DFT results

AM05 predicts that TiW2CN2 (P3m1) has a V/N of 10 Å3/atom.